First-principles data

Compound & Symmetry & System & Method & Result & experimental value \\
\hline
BaRuF5 & P21/c & - & PBEsol+DMFT at 600 K, paramagnetic & largest instantaneous local magnetic moment along one axis from DMFT 1.23 μ_B; E_g (DMFT, paramagnetic) 1.8 eV & - \\
BeMn2F6 & C2/c & - & r2SCAN+DMFT at 600 K, paramagnetic & largest instantaneous local magnetic moment along one axis from DMFT 4.94 μ_B; largest PM-state long-lived site magnetic moment along one axis calculated with DMFT 4.94 μ_B; E_g (DMFT, paramagnetic) 6.8 eV & - \\
MnVO3 & Pnma & - & PBEsol+DMFT at 600 K, paramagnetic & largest instantaneous local magnetic moment along one axis from DMFT 4.85 μ_B; largest PM-state long-lived site magnetic moment along one axis calculated with DMFT 4.83 μ_B; E_g (DMFT, paramagnetic) 1.2 eV & - \\
Co3MoN4 & P-43m & double counting: fixed, bands: r2scan, kelvin: 600 & r2SCAN+DMFT at 600 K with a fixed double counting, paramagnetic & largest instantaneous local magnetic moment along one axis from DMFT 1.70 μ_B & - \\
Mg4VO5 & I4/m & - & PBEsol+DMFT at 600 K, paramagnetic & largest instantaneous local magnetic moment along one axis from DMFT 2.99 μ_B; largest PM-state long-lived site magnetic moment along one axis calculated with DMFT 2.92 μ_B; E_g (DMFT, paramagnetic) 3.5 eV & - \\
Li4Ni3Pd3Nb2O16 & P1 & - & r2SCAN+DMFT at 600 K, paramagnetic & largest instantaneous local magnetic moment along one axis from DMFT 1.90 μ_B; largest PM-state long-lived site magnetic moment along one axis calculated with DMFT 1.86 μ_B; E_g (DMFT, paramagnetic) 1.7 eV & - \\
Mg3V4(PO4)6 & P-1 & - & r2SCAN+DMFT at 600 K, paramagnetic & largest instantaneous local magnetic moment along one axis from DMFT 2.14 μ_B; largest PM-state long-lived site magnetic moment along one axis calculated with DMFT 2.00 μ_B; E_g (DMFT, paramagnetic) 1.9 eV & - \\
cotunnite-type manganese(II) fluoride & Pnma & - & r2SCAN+DMFT at 600 K, paramagnetic & largest instantaneous local magnetic moment along one axis from DMFT 4.94 μ_B; largest PM-state long-lived site magnetic moment along one axis calculated with DMFT 4.93 μ_B; E_g (DMFT, paramagnetic) 6.6 eV & MnF2 (rutile, P42/mnm): band gap 9.0 eV \\
MnSi2B2O8 & P-1 & - & PBEsol+DMFT at 600 K, paramagnetic & largest instantaneous local magnetic moment along one axis from DMFT 4.89 μ_B; largest PM-state long-lived site magnetic moment along one axis calculated with DMFT 4.88 μ_B; E_g (DMFT, paramagnetic) 6.0 eV & - \\
copper metaborate & P-1 & - & r2SCAN+DMFT at 600 K, paramagnetic & largest instantaneous local magnetic moment along one axis from DMFT 0.95 μ_B; largest PM-state long-lived site magnetic moment along one axis calculated with DMFT 0.90 μ_B; E_g (DMFT, paramagnetic) 4.4 eV & CuB2O4 (I-42d): optical gap 3.8 eV (onset of charge-transfer absorption; weaker crystal-field absorption at 1.35-2.5 eV) \\
K2Co(SeO4)2·2H2O & P-1 & - & PBEsol+DMFT at 600 K, paramagnetic & largest instantaneous local magnetic moment along one axis from DMFT 2.90 μ_B; largest PM-state long-lived site magnetic moment along one axis calculated with DMFT 2.90 μ_B; E_g (DMFT, paramagnetic) 3.4 eV & - \\
AlVBO4 & P4122 & - & PBEsol+DMFT at 600 K, paramagnetic & largest instantaneous local magnetic moment along one axis from DMFT 2.89 μ_B; largest PM-state long-lived site magnetic moment along one axis calculated with DMFT 2.76 μ_B; E_g (DMFT, paramagnetic) 1.4 eV & - \\